First-principles data

pre-reaction complex of the gas-phase protolysis MoCl5 + (CH3)3CNH2 → Mo((CH3)3CNH)Cl4 + HCl, spin doublet | ωB97X-D3(BJ) | Mo-Cl bond length (bond that breaks during the reaction) 2.27 Å | molybdenum-chlorine bond order from Mayer analysis for the bond that the reaction breaks 1.13 | H-N bond length (bond that breaks during the reaction) 1.02 Å | hydrogen-nitrogen bond order from Mayer analysis for the bond that the reaction breaks 0.95 | Mo–N separation for the bond created by the reaction 2.29 Å | Mayer bond order of the Mo–N bond formed in the reaction 0.44
the gas-phase reaction MoO2Br2 + SiCl(OSiH3)3 → MoO2BrCl + SiBr(OSiH3)3, second reactant: a molecular model of a chloride; surface modeled: silica | ωB97X-D3(BJ) | Mo-Cl bond length in the first product (bond formed by the reaction) 2.24 Å | Mayer bond order of the new Mo-Cl bond in the first product 1.00 | Hirshfeld atomic charge of molybdenum in product 1 0.86 e | interatomic distance R(Si-Br) of the newly created bond in the second product 2.22 Å | BO_Mayer(Si–Br) of the new bond in product 2 1.08 | Hirshfeld net atomic charge on the silicon atom at the site of reaction in the second product 0.55 e
complex formed between MoCl4 and SiH3 prior to the gas-phase abstraction yielding MoCl3 and SiH3Cl, spin-3/2 state | ωB97X-D3(BJ) | Mo-Cl bond length (bond that breaks during the reaction) 2.25 Å | molybdenum-chlorine bond order from Mayer analysis for the bond that the reaction breaks 1.05 | Si–Cl separation for the bond created by the reaction 3.05 Å | Mayer bond order of the Si–Cl bond formed in the reaction 0.08
gas-phase reaction MoCl5 + Si(OH)(NH2)3 → Mo(OSi(NH2)3)Cl4 + HCl, second reactant: a molecular model of a silanol on nitride; surface modeled: silicon nitride | ωB97X-D3(BJ) | length of the reacting Mo–Cl bond in the first reactant 2.28 Å | Mo–Cl Mayer bond order in the first reactant (reacting bond) 1.13 | net charge on the Mo atom in reactant 1 by Hirshfeld partitioning 0.65 e | r(H-O) for the reacting bond of reactant 2 0.96 Å | Mayer's bond order for the reacting hydrogen-oxygen bond in the second-listed reactant 0.94
insertion reaction MoOCl3 + SiH2 → MoO(SiH2Cl)Cl2 in the gas phase | ωB97X-D3(BJ) | Mo–Cl distance in the product (broken bond) 3.68 Å | Mayer bond order between the formerly bonded Mo and Cl atoms in the product 0.04 | newly formed Mo–Si bond distance in the product 2.49 Å | MBO of the newly formed Mo–Si bond in the product 0.97 | newly formed Si–Cl bond distance in the product 2.05 Å | MBO of the newly formed Si–Cl bond in the product 1.14
abstraction reaction MoOCl3 + H → MoOCl2 + HCl in the gas phase | ωB97X-D3(BJ) | length of the reacting Mo–Cl bond in the first reactant 2.24 Å | Mo–Cl Mayer bond order in the first reactant (reacting bond) 1.09 | net charge on the Mo atom in reactant 1 by Hirshfeld partitioning 0.76 e
gaseous MoCl2⁻, sextet, anion of: molybdenum dichloride | ωB97X-D3(BJ) | centre-to-ligand Mo–Cl distance 2.433 Å | bond angle ∠(Cl–Mo–Cl) 179 °
gas-phase reaction MoCl5 + cyclo[CH2SiH2CH2SiH2] → Mo(CH2SiH2CH2SiH2Cl)Cl4, second reactant: a molecular model of a carbosilane ring of two Si; surface modeled: a low-k organosilicate | ωB97X-D3(BJ) | Mo–Cl distance in the product (broken bond) 6.57 Å | Mayer bond order between the formerly bonded Mo and Cl atoms in the product 0.00 | newly formed Mo–C bond distance in the product 2.04 Å | MBO of the newly formed Mo–C bond in the product 1.14 | newly formed Si–Cl bond distance in the product 2.06 Å | MBO of the newly formed Si–Cl bond in the product 1.12
gaseous MoCl(NMe2)⁺, quartet, cation of: chloro(dimethylamido)molybdenum | ωB97X-D3(BJ) | Mo–Cl interatomic distance 2.211 Å | Mo–N interatomic distance 1.823 Å | Cl–Mo–N interatomic angle 127 °
the reactant complex of the gas-phase ligand exchange MoOCl3 + AlH(CH3)2 → MoH(O)Cl2 + Al(CH3)2Cl, doublet | ωB97X-D3(BJ) | Mo-Cl bond length (bond that breaks during the reaction) 2.25 Å | molybdenum-chlorine bond order from Mayer analysis for the bond that the reaction breaks 1.11 | Al-H bond length (bond that breaks during the reaction) 1.78 Å | aluminum-hydrogen bond order from Mayer analysis for the bond that the reaction breaks 0.38 | Mo–H separation for the bond created by the reaction 1.84 Å | Mayer bond order of the Mo–H bond formed in the reaction 0.54
gas-phase reaction MoOCl4 + SiF(OSiH3)3 → MoOCl3F + SiCl(OSiH3)3, second reactant: a molecular model of a fluoride; surface modeled: silica | ωB97X-D3(BJ) | length of the reacting Mo–Cl bond in the first reactant 2.27 Å | Mo–Cl Mayer bond order in the first reactant (reacting bond) 1.09 | net charge on the Mo atom in reactant 1 by Hirshfeld partitioning 0.82 e | r(Si-F) for the reacting bond of reactant 2 1.58 Å | Mayer's bond order for the reacting silicon-fluorine bond in the second-listed reactant 1.22 | second reactant's Hirshfeld charge on the reaction-site silicon atom 0.63 e
gaseous MoCl(CO)3⁻, singlet, anion of: tricarbonylchloromolybdenum | ωB97X-D3(BJ) | Mo–Cl interatomic distance 2.401 Å | centre-to-ligand Mo–C distance 1.902 Å | bond angle ∠(C–Mo–C) 84 ° | C–Mo–Cl interatomic angle 130 °
gas-phase reaction MoOCl4 + Si(CH3)(OSiH3)3 → MoO(CH3)Cl3 + SiCl(OSiH3)3, second reactant: a molecular model of a methyl; surface modeled: a low-k organosilicate | ωB97X-D3(BJ) | length of the reacting Mo–Cl bond in the first reactant 2.27 Å | Mo–Cl Mayer bond order in the first reactant (reacting bond) 1.09 | net charge on the Mo atom in reactant 1 by Hirshfeld partitioning 0.82 e | r(Si-C) for the reacting bond of reactant 2 1.84 Å | Mayer's bond order for the reacting silicon-carbon bond in the second-listed reactant 1.22 | second reactant's Hirshfeld charge on the reaction-site silicon atom 0.57 e
gaseous MoCl5Br | PBE0-D3(BJ) | central-atom-to-ligand Mo-Cl distance 2.280 Å | central-atom-to-ligand Mo-Br distance 2.432 Å | intrinsic atomic orbital charge on the central Mo 1.23 e | Bader partial charge on the Mo centre 2.28 e
product-side complex on the gas-phase ligand-exchange pathway from MoO2Cl2 + AlH(CH3)2 to MoH(O)2Cl + Al(CH3)2Cl, spin multiplicity 1 | ωB97X-D3(BJ) | Mo-Cl bond length (bond that breaks during the reaction) 2.45 Å | molybdenum-chlorine bond order from Mayer analysis for the bond that the reaction breaks 0.72 | Al-H bond length (bond that breaks during the reaction) 3.94 Å | aluminum-hydrogen bond order from Mayer analysis for the bond that the reaction breaks 0.00 | Mo–H separation for the bond created by the reaction 1.68 Å | Mayer bond order of the Mo–H bond formed in the reaction 0.93
MoCl4···SiH3N(CH3)2 reactant complex on the gas-phase ligand-exchange pathway to Mo(N(CH3)2)Cl3 + SiH3Cl, spin multiplicity 3 | ωB97X-D3(BJ) | Mo-Cl bond length (bond that breaks during the reaction) 2.26 Å | molybdenum-chlorine bond order from Mayer analysis for the bond that the reaction breaks 1.03 | Si-N bond length (bond that breaks during the reaction) 1.80 Å | silicon-nitrogen bond order from Mayer analysis for the bond that the reaction breaks 0.82 | Mo–N separation for the bond created by the reaction 2.32 Å | Mayer bond order of the Mo–N bond formed in the reaction 0.35